Computed values

amorphous HfO2 with 6.7 OH per 100 Å² of surface, reaction O-[C4H12NSi]* + HfCp2Me2 → O-Hf(C5H5)2Me* + [C4H12NSi]Me (HfCp2Me2 = bis(cyclopentadienyl)dimethylhafnium) at a full inhibitor layer of bis(dimethylamino)dimethylsilane (bound by SiMe2(NMe2)2 + H* → SiC4H12N* + C2H7N; 1.7 per nm²), less one molecule per cell,, 1.19 nm² cell / r2SCAN+rVV10 (remark: an unconfirmed saddle; one patch of a glass that a learned potential made; other bonds change too) / reacting Si-C distance at the transition state 2.34 Å / reacting Hf-O distance at the transition state 2.46 Å / reacting Si-O distance at the transition state 1.72 Å / reacting Hf-C distance at the transition state 2.41 Å
c-Si, zinc–vacancy pair (V_{Si}–Zn_{Si}), in its lowest form at each charge / r2SCAN meta-GGA / transition level above valence band (0/-1) 0.56 eV / pressure coefficient of the transition level's height above the valence band (0/-1) -1 meV/GPa / pressure coefficient of the transition level's depth below the conduction band (0/-1) -17 meV/GPa
gas-phase dissociation NCl3⁻ (much stretched) → NCl2 + Cl⁻ / ωB97M-V//ωB97X-D3(BJ) (remark: not checked against measurements) / dissociation energy at 0 K 0.23 eV
Al3 Pd2 (#164), palladium monovacancy / r2SCAN + defect scattering theory (remark: not checked against measurements) / residual resistivity in the dilute limit (averaged over directions) 7.76 μΩ cm per at.% / residual resistivity in the dilute limit (along a) 6.73 μΩ cm per at.% / residual resistivity in the dilute limit (along c) 9.82 μΩ cm per at.%
a-InGaZnO4, one H2 molecule, at one cell's lowest site, centred 2.5 Å from the nearest atom of the undisturbed glass, closest contact H to O 2.20 Å / r2SCAN+rVV10 (remark: not checked against measurements; a learned potential made the glass; for the intact gas, which may also react with the glass) / solution energy (from the free gas, negative if bound) -0.11 eV / zero-point correction to the solution energy 0.11 eV
a-SiO2 (4.1 Si-CH3/nm²), C atom (bonded to 3 H and N; one of 2 alike) of intact adsorbed 1,3-dimethylimidazol-2-ylidene, coverage 0.69 per nm² / r2SCAN on r2SCAN+rVV10 geometries (remark: one small patch, and a learned potential made the glass) / Bader charge of C (ground state) 0.30 e / Bader charge of C (with the core hole, counting its charge) -0.75 e / adsorbate's gain of Bader electrons with the core hole (which overstates the charge transfer) 0.12 / range of the initial-state C 1s shifts over the like atoms (highest less lowest) 0.21 eV
amorphous Al3Ta, melt-quenched / DFT (PBEsol) (remark: a learned potential made the glass) / typical distance from Ta to the nearest Ta 2.84 Å / typical distance from Ta to the nearest Al 2.69 Å / typical distance from Al to the nearest Al 2.63 Å
the gas-phase dissociative electron attachment e⁻ + MoO(Me-amd)2 → Mo(Me-amd)2⁻ (rearranged) + O, Me-amd: N,N'-dimethylacetamidinato / PBE0-D3(BJ)//ωB97X-D3(BJ) (remark: not checked against measurements) / thermochemical threshold energy at 0 K 7.42 eV
C on O's site near the interface of amorphous SiO2 on amorphous InGaZnO4 (model 2), 1.7 Å into the amorphous SiO2 from interface 1 / HISS (remark: one site in one model; the same calculation in HSE06 missed its lab check) / transition level above valence band of amorphous InGaZnO4 (+2/+1) 2.20 eV
Al1 As1 (#216), Shockley partial of 90° character, Burgers vector 1/6⟨112⟩, line along ⟨110⟩, glide plane (111), core structure: glide set, with the double-period reconstruction, dipole array with cores 20 Å apart / r2SCAN meta-GGA (remark: not checked against measurements) / smallest bond angle (at the As core) 94 degrees / largest bond angle (at the As core) 133 degrees / lowest change in an atom's Voronoi volume from the bulk (at the As core) -6.1 % / highest change in an atom's Voronoi volume from the bulk (at the As core) 6.3 %
Ru (#194), (0001) cleavage through a layer of interstitial H, 15.79 H per nm² or 1 per primitive cell of the plane, neutral cell, cut between atomic planes 2.13 Å apart / r2SCAN meta-GGA / traction (at a rigid opening of 0.25 Å) 25.1 GPa / traction (at a rigid opening of 0.45 Å) 29.7 GPa / traction (at a rigid opening of 0.65 Å) 28.1 GPa / traction (at a rigid opening of 0.9 Å) 22.3 GPa / traction (at a rigid opening of 1.4 Å) 10.4 GPa / traction (at a rigid opening of 2.2 Å) 2.91 GPa
zinc blende AlN with Er on 4.17% of the cation sites, stress-free, one quasi-random Al46Er2N48 cell / DFT (PBEsol) (remark: not checked against measurements) / lattice constant a 4.410 Å